Calculated properties

According to DFT-r2SCAN, Al2Ni8Sb (space group C2/m, monoclinic) has an unscreened free-electron (Drude) plasma energy of 4.19 eV, a minimum unscreened plasma energy over polarizations of 3.98 eV, a position of the lowest plasmon resonance of 18.12 eV, a quasi-static Q_LSPR (−ε1/ε2) at 633 nm of 0.45, an absorptance averaged over the solar spectrum in the opaque limit of 37 % and a T_vis of a 10 nm film of 31 %.